PBEsol on HSE06 geometries run on rutile GeO2, substitutional Zn on the Ge site, charge 0, spin 1, about Cs symmetry, nucleus: Zn with 6 O at 1.94 to 2.09 Å, part of the defect, 2.09 Å from the atom with the most spin (remark: another electronic state than HSE06's; the isotropic part lacks core polarization) finished: ⁶⁷Zn isotropic hyperfine interaction A_iso = -15.2 MHz, ⁶⁷Zn dipolar hyperfine coupling T (A∥ = a_iso + 2T) = 5.85 MHz